Calculated properties

polar orthorhombic (Pca21) HfO2 with In on 12.5% of the cation sites and compensating vacancies on 3.12% of the O sites, stress-free, one quasi-random Hf28In4O62 cell, single domain, axis 1 the long one and 3 along the polarization as counted from fluorite by DFT (r2SCAN) (remark: not checked against measurements) → 33 component of the piezoelectric stress tensor e -1.14 C m⁻², 31 component of the piezoelectric stress tensor e -1.65 C m⁻², 32 component of the piezoelectric stress tensor e -1.15 C m⁻², 15 component of the piezoelectric stress tensor e -0.19 C m⁻², 24 component of the piezoelectric stress tensor e 0.57 C m⁻²
polar o-HfO2 co-doped on the cation sublattice with La (12.5%) and Ta (12.5%), zero external stress, one Hf24La4Ta4O64 SQS supercell, one domain, index 1 for the long axis and 3 for the polar axis, pointing along P relative to fluorite by DFT (PBEsol) (remark: not checked against measurements; the polar phase is strongly distorted) → 33 component of the piezoelectric stress tensor e -2.41 C m⁻², 31 component of the piezoelectric stress tensor e -2.43 C m⁻², 32 component of the piezoelectric stress tensor e -1.72 C m⁻², 15 component of the piezoelectric stress tensor e -0.42 C m⁻², 24 component of the piezoelectric stress tensor e 0.70 C m⁻²
AlN (wurtzite), Sc content 41.7% of all cation sites, adjacent basal planes filled in turn by Sc, relaxed lattice, Al28Sc20N48 simulation cell, single ferroelectric domain by hybrid DFT (HSE06) → 33 component of the piezoelectric stress tensor e 1.73 C m⁻², 31 component of the piezoelectric stress tensor e -0.54 C m⁻², 15 component of the piezoelectric stress tensor e -0.32 C m⁻², piezoelectric modulus e31,f of a laterally clamped film -1.47 C m⁻²
Gd-substituted polar orthorhombic Hf0.5Zr0.5O2 with Gd on 6.25% of cation sites and 1.56% of the O sites vacant to compensate it, film orientation (001), biaxial strain +2%, alloy model: one Hf15Zr15Gd2O63 SQS, domain state: single, tensor axes: 1 = long axis, 3 = P direction from the fluorite reference by r2SCAN+rVV10 (remark: not checked against measurements) → 33 component of the piezoelectric stress tensor e -2.07 C m⁻², 31 component of the piezoelectric stress tensor e -2.70 C m⁻², 32 component of the piezoelectric stress tensor e -1.94 C m⁻², 15 component of the piezoelectric stress tensor e -0.52 C m⁻², 24 component of the piezoelectric stress tensor e 0.46 C m⁻²
Lu-substituted polar orthorhombic ZrO2 with Lu on 6.25% of cation sites and 1.56% of the O sites vacant to compensate it, zero external stress, one Zr30Lu2O63 SQS supercell, one domain, index 1 for the long axis and 3 for the polar axis, pointing along P relative to fluorite by hybrid DFT (HSE06) (remark: not checked against measurements) → 33 component of the piezoelectric stress tensor e -1.16 C m⁻², 31 component of the piezoelectric stress tensor e -1.58 C m⁻², 32 component of the piezoelectric stress tensor e -1.59 C m⁻², 15 component of the piezoelectric stress tensor e -0.24 C m⁻², 24 component of the piezoelectric stress tensor e 0.63 C m⁻²
wurtzite GaN co-doped with Be (12.5% of cation sites) and Si (12.5% of cation sites), stress-free, Ga36Be6Si6N48 SQS supercell, one configuration, monodomain by DFT-LDA (remark: not checked against measurements) → 33 component of the piezoelectric stress tensor e 0.66 C m⁻², 31 component of the piezoelectric stress tensor e -0.42 C m⁻², 15 component of the piezoelectric stress tensor e -0.28 C m⁻², piezoelectric modulus e31,f of a laterally clamped film -0.58 C m⁻²
wurtzite Al0.67Sc0.33N co-doped with Zn (4.17% of cation sites) and Hf (4.17% of cation sites), stress-free, Al28Sc16Hf2Zn2N48 SQS supercell, one configuration, monodomain by hybrid DFT (HSE06) (remark: not checked against measurements) → 33 component of the piezoelectric stress tensor e 2.70 C m⁻², 31 component of the piezoelectric stress tensor e -0.71 C m⁻², 15 component of the piezoelectric stress tensor e -0.23 C m⁻², piezoelectric modulus e31,f of a laterally clamped film -2.62 C m⁻²
wurtzite Al0.75Sc0.25N doped with O (6.25% of anion sites), charge-compensated by cation vacancies (2.08% of cation sites), (0001) film, equibiaxial strain -3%, one SQS realization (Al35Sc12N45O3), single polarization domain by DFT (PBEsol) (remark: not checked against measurements) → 33 component of the piezoelectric stress tensor e 1.39 C m⁻², 31 component of the piezoelectric stress tensor e -0.79 C m⁻², 15 component of the piezoelectric stress tensor e -0.49 C m⁻², piezoelectric modulus e31,f of a laterally clamped film -1.37 C m⁻²
dysprosium-doped wurtzite AlN (4.17% of cation sites), stress-free, Al46Dy2N48 SQS supercell, one configuration, monodomain by DFT (r2SCAN) (remark: not checked against measurements) → 33 component of the piezoelectric stress tensor e 1.51 C m⁻², 31 component of the piezoelectric stress tensor e -0.59 C m⁻², 15 component of the piezoelectric stress tensor e -0.33 C m⁻², piezoelectric modulus e31,f of a laterally clamped film -1.06 C m⁻²
polar o-ZrO2 co-doped on the cation sublattice with La (12.5%) and Nb (12.5%), zero external stress, one Zr24La4Nb4O64 SQS supercell, one domain, index 1 for the long axis and 3 for the polar axis, pointing along P relative to fluorite by DFT (PBEsol) (remark: not checked against measurements; the polar phase is strongly distorted) → 33 component of the piezoelectric stress tensor e -2.93 C m⁻², 31 component of the piezoelectric stress tensor e -2.36 C m⁻², 32 component of the piezoelectric stress tensor e -2.37 C m⁻², 15 component of the piezoelectric stress tensor e -0.45 C m⁻², 24 component of the piezoelectric stress tensor e 0.73 C m⁻²
wurtzite AlN co-doped with Ca (16.7% of cation sites) and Ti (16.7% of cation sites), (0001) film, equibiaxial strain +2%, one SQS realization (Al32Ca8Ti8N48), single polarization domain by DFT (r2SCAN) (remark: not checked against measurements) → 33 component of the piezoelectric stress tensor e 1.83 C m⁻², 31 component of the piezoelectric stress tensor e -0.40 C m⁻², 15 component of the piezoelectric stress tensor e -0.14 C m⁻², piezoelectric modulus e31,f of a laterally clamped film -1.35 C m⁻²
lutetium-doped wurtzite Ga0.75Sc0.25N (8.33% of cation sites), stress-free, Ga32Sc12Lu4N48 SQS supercell, one configuration, monodomain by hybrid DFT (HSE06) (remark: not checked against measurements) → 33 component of the piezoelectric stress tensor e 1.82 C m⁻², 31 component of the piezoelectric stress tensor e -0.53 C m⁻², 15 component of the piezoelectric stress tensor e -0.25 C m⁻², piezoelectric modulus e31,f of a laterally clamped film -1.48 C m⁻²
wurtzite AlN co-doped with Mg (25% of cation sites) and Ge (25% of cation sites), stress-free, Al24Mg12Ge12N48 SQS supercell, one configuration, monodomain by hybrid DFT (HSE06) (remark: not checked against measurements) → 33 component of the piezoelectric stress tensor e 1.28 C m⁻², 31 component of the piezoelectric stress tensor e -0.52 C m⁻², 15 component of the piezoelectric stress tensor e -0.32 C m⁻², piezoelectric modulus e31,f of a laterally clamped film -0.91 C m⁻²
wurtzite GaN co-doped with Zn (16.7% of cation sites) and Nb (8.33% of cation sites), stress-free, Ga36Zn8Nb4N48 SQS supercell, one configuration, monodomain by hybrid DFT (HSE06) (remark: not checked against measurements) → 33 component of the piezoelectric stress tensor e 0.85 C m⁻², 31 component of the piezoelectric stress tensor e -0.32 C m⁻², 15 component of the piezoelectric stress tensor e -0.22 C m⁻², piezoelectric modulus e31,f of a laterally clamped film -0.57 C m⁻²
indium-doped wurtzite GaN (25% of cation sites), stress-free, Ga36In12N48 SQS supercell, one configuration, monodomain by hybrid DFT (HSE06) (remark: not checked against measurements) → 33 component of the piezoelectric stress tensor e 0.90 C m⁻², 31 component of the piezoelectric stress tensor e -0.46 C m⁻², 15 component of the piezoelectric stress tensor e -0.32 C m⁻², piezoelectric modulus e31,f of a laterally clamped film -0.72 C m⁻²
wurtzite BeO with Mg on 4.17% of the cation sites, stress-free, one quasi-random Be46Mg2O48 cell, single domain by DFT-LDA (remark: not checked against measurements) → 33 component of the piezoelectric stress tensor e 0.63 C m⁻², 31 component of the piezoelectric stress tensor e -0.32 C m⁻², 15 component of the piezoelectric stress tensor e -0.15 C m⁻², piezoelectric modulus e31,f of a laterally clamped film -0.47 C m⁻²
polar o-HfO2 co-doped on the cation sublattice with Lu (12.5%) and Nb (12.5%), zero external stress, one Hf24Lu4Nb4O64 SQS supercell, one domain, index 1 for the long axis and 3 for the polar axis, pointing along P relative to fluorite by DFT (PBEsol) (remark: not checked against measurements) → 33 component of the piezoelectric stress tensor e -1.39 C m⁻², 31 component of the piezoelectric stress tensor e -1.85 C m⁻², 32 component of the piezoelectric stress tensor e -1.53 C m⁻², 15 component of the piezoelectric stress tensor e -0.29 C m⁻², 24 component of the piezoelectric stress tensor e 0.77 C m⁻²
polar orthorhombic (Pca2_1) ZrO2, La on 3.12% of cation sites, Ga on 3.12% of cation sites, compensating O vacancies on 1.56% of O sites, zero external stress, one Zr30LaGaO63 SQS supercell, one domain, index 1 for the long axis and 3 for the polar axis, pointing along P relative to fluorite by hybrid DFT (HSE06) (remark: not checked against measurements) → 33 component of the piezoelectric stress tensor e -1.44 C m⁻², 31 component of the piezoelectric stress tensor e -1.82 C m⁻², 32 component of the piezoelectric stress tensor e -1.90 C m⁻², 15 component of the piezoelectric stress tensor e -0.27 C m⁻², 24 component of the piezoelectric stress tensor e 0.54 C m⁻²
Zr-doped o-HfO2 (Pca2₁) at 25% of the cation sites, with the dopants layered in successive adjacent cation planes perpendicular to b, mechanically free, Hf24Zr8O64 cell, monodomain, long axis as 1, polarization as 3, sign of P taken from the fluorite reference by DFT (r2SCAN) (remark: not checked against measurements) → 33 component of the piezoelectric stress tensor e -1.33 C m⁻², 31 component of the piezoelectric stress tensor e -1.85 C m⁻², 32 component of the piezoelectric stress tensor e -1.55 C m⁻², 15 component of the piezoelectric stress tensor e -0.29 C m⁻², 24 component of the piezoelectric stress tensor e 0.65 C m⁻²
o-HfO2 (Pca2₁, polar), monodomain (101) film at a biaxial strain of -2%, Voigt axes set with 1 on the long axis and 3 on the polarization vector counted from the fluorite structure by DFT-LDA (remark: not checked against measurements) → 33 component of the piezoelectric stress tensor e -1.76 C m⁻², 31 component of the piezoelectric stress tensor e -1.17 C m⁻², 32 component of the piezoelectric stress tensor e -1.66 C m⁻², 15 component of the piezoelectric stress tensor e -0.15 C m⁻², 24 component of the piezoelectric stress tensor e 0.69 C m⁻²
polar orthorhombic (Pca21) ZrO2 with Te on 3.12% of the cation sites, zero external stress, one Zr31TeO64 SQS supercell, one domain, index 1 for the long axis and 3 for the polar axis, pointing along P relative to fluorite by DFT (r2SCAN) (remark: not checked against measurements) → 33 component of the piezoelectric stress tensor e -1.26 C m⁻², 31 component of the piezoelectric stress tensor e -1.88 C m⁻², 32 component of the piezoelectric stress tensor e -1.70 C m⁻², 15 component of the piezoelectric stress tensor e -0.30 C m⁻², 24 component of the piezoelectric stress tensor e 0.73 C m⁻²
wurtzite AlN co-doped with Ca (12.5% of cation sites) and Ge (12.5% of cation sites), stress-free, Al36Ca6Ge6N48 SQS supercell, one configuration, monodomain by DFT (r2SCAN) (remark: not checked against measurements) → 33 component of the piezoelectric stress tensor e 1.29 C m⁻², 31 component of the piezoelectric stress tensor e -0.51 C m⁻², 15 component of the piezoelectric stress tensor e -0.34 C m⁻², piezoelectric modulus e31,f of a laterally clamped film -0.93 C m⁻²
Hf/C co-substituted wurtzite Al0.75Sc0.25N (4.17% of cation sites Hf, 4.17% of anion sites C), stress-free, Al34Sc12Hf2C2N46 SQS supercell, one configuration, monodomain by hybrid DFT (HSE06) (remark: not checked against measurements) → 33 component of the piezoelectric stress tensor e 2.55 C m⁻², 31 component of the piezoelectric stress tensor e -0.76 C m⁻², 15 component of the piezoelectric stress tensor e -0.22 C m⁻², piezoelectric modulus e31,f of a laterally clamped film -2.24 C m⁻²
polar orthorhombic (Pca21) ZrO2 with Ce on 12.5% of the cation sites, film orientation (111), biaxial strain +2%, alloy model: one Zr28Ce4O64 SQS, domain state: single, tensor axes: 1 = long axis, 3 = P direction from the fluorite reference by DFT-LDA (remark: not checked against measurements) → 33 component of the piezoelectric stress tensor e -1.49 C m⁻², 31 component of the piezoelectric stress tensor e -1.31 C m⁻², 32 component of the piezoelectric stress tensor e -1.53 C m⁻², 15 component of the piezoelectric stress tensor e -0.15 C m⁻², 24 component of the piezoelectric stress tensor e 0.82 C m⁻²
polar orthorhombic (Pca21) HfO2 with Ce on 6.25% of the cation sites, film orientation (111), biaxial strain -2%, alloy model: one Hf30Ce2O64 SQS, domain state: single, tensor axes: 1 = long axis, 3 = P direction from the fluorite reference by r2SCAN+rVV10 (remark: not checked against measurements) → 33 component of the piezoelectric stress tensor e -1.80 C m⁻², 31 component of the piezoelectric stress tensor e -1.21 C m⁻², 32 component of the piezoelectric stress tensor e -1.51 C m⁻², 15 component of the piezoelectric stress tensor e -0.10 C m⁻², 24 component of the piezoelectric stress tensor e 0.70 C m⁻²
polar orthorhombic (Pca21) ZrO2 with Mg on 3.12% of the cation sites and compensating vacancies on 1.56% of the O sites, (001) film at -2% biaxial strain, one quasi-random Zr31MgO63 cell, single domain, axis 1 the long one and 3 along the polarization as counted from fluorite by r2SCAN+rVV10 (remark: not checked against measurements; functionals disagree widely) → 33 component of the piezoelectric stress tensor e -0.74 C m⁻²
La-substituted polar orthorhombic HfO2 with La on 6.25% of cation sites and 1.56% of the O sites vacant to compensate it, zero external stress, one Hf30La2O63 SQS supercell, one domain, index 1 for the long axis and 3 for the polar axis, pointing along P relative to fluorite by DFT (r2SCAN) (remark: not checked against measurements) → 33 component of the piezoelectric stress tensor e -1.35 C m⁻², 31 component of the piezoelectric stress tensor e -1.92 C m⁻², 32 component of the piezoelectric stress tensor e -1.55 C m⁻², 15 component of the piezoelectric stress tensor e -0.39 C m⁻², 24 component of the piezoelectric stress tensor e 0.55 C m⁻²
wurtzite AlN co-doped with Zn (12.5% of cation sites) and W (4.17% of cation sites), stress-free, Al40Zn6W2N48 SQS supercell, one configuration, monodomain by hybrid DFT (HSE06) (remark: not checked against measurements) → 33 component of the piezoelectric stress tensor e 1.54 C m⁻², 31 component of the piezoelectric stress tensor e -0.55 C m⁻², 15 component of the piezoelectric stress tensor e -0.28 C m⁻², piezoelectric modulus e31,f of a laterally clamped film -1.07 C m⁻²
wurtzite GaN co-doped with Ca (8.33% of cation sites) and Ti (8.33% of cation sites), stress-free, Ga40Ca4Ti4N48 SQS supercell, one configuration, monodomain by DFT (r2SCAN) (remark: not checked against measurements) → 33 component of the piezoelectric stress tensor e 1.09 C m⁻², 31 component of the piezoelectric stress tensor e -0.31 C m⁻², 15 component of the piezoelectric stress tensor e -0.27 C m⁻², piezoelectric modulus e31,f of a laterally clamped film -0.68 C m⁻²
dysprosium-doped wurtzite GaN (33.3% of cation sites), stress-free, Ga32Dy16N48 SQS supercell, one configuration, monodomain by r2SCAN+rVV10 (remark: not checked against measurements) → 33 component of the piezoelectric stress tensor e 1.71 C m⁻², 31 component of the piezoelectric stress tensor e -0.65 C m⁻², 15 component of the piezoelectric stress tensor e -0.35 C m⁻², piezoelectric modulus e31,f of a laterally clamped film -1.57 C m⁻²
wurtzite GaN with Mg on 25% of the cation sites and Hf on 25% of the cation sites, stress-free, one quasi-random Ga24Mg12Hf12N48 cell, single domain by DFT (PBEsol) (remark: not checked against measurements) → 33 component of the piezoelectric stress tensor e 2.47 C m⁻², 31 component of the piezoelectric stress tensor e -0.49 C m⁻², 15 component of the piezoelectric stress tensor e -0.26 C m⁻², piezoelectric modulus e31,f of a laterally clamped film -2.16 C m⁻²
gallium-doped wurtzite Al0.75Sc0.25N (16.7% of cation sites), (0001) film, equibiaxial strain -3%, one SQS realization (Al28Sc12Ga8N48), single polarization domain by r2SCAN+rVV10 (remark: not checked against measurements) → 33 component of the piezoelectric stress tensor e 1.20 C m⁻², 31 component of the piezoelectric stress tensor e -0.77 C m⁻², 15 component of the piezoelectric stress tensor e -0.51 C m⁻², piezoelectric modulus e31,f of a laterally clamped film -1.25 C m⁻²